A defect pair of a Si-on-C antisite defect and Mg substituting for Si in 4H-SiC (C k site and Si k site, total magnetization 1 μB at defect charge +1 and 0 μB at 0, relaxed to a metastable local minimum at charge +1) was studied in HSE06 + one-dimensional multiphonon theory (remark: one charge is never the lowest (negative U); from an extrapolated curve; depends on where the coupling is taken; such values missed their lab check badly, and real capture can be far faster), where its direct NMP hole capture cross section, 300 K, charge state 0 equals 2.6e-14 cm², its direct NMP hole capture cross section, 150 K, charge state 0 equals 3.2e-14 cm², its direct NMP hole capture cross section, 450 K, charge state 0 equals 2.3e-14 cm², its hole capture coefficient C_p at 300 K by direct multiphonon capture, initial charge state 0 equals 2.4e-07 cm³/s and its thermal activation energy of σ_p near 300 K, hole capture by the defect in charge state 0 equals -0.01 eV. Within HISS + one-dimensional multiphonon theory with HSE06 coupling, a defect pair of a H interstitial and S substituting for N in gallium nitride (GaN) (μ_tot(q = +1) = 1 μB, μ_tot(q = 0) = 0 μB, q = +1 in a metastable atomic configuration) (remark: one charge is never the lowest (negative U); the pair isn't bound at some charges; other routes probably dominate; such values missed their lab check badly, and real capture can be far faster) is found to have an electron capture cross section by direct multiphonon emission at 300 K for the defect in charge state +1 of 8.4e-16 cm².